First-principles data

1. NaLaPdO3 (C2/m): r2SCAN meta-GGA ΔE_f -2.15 eV/atom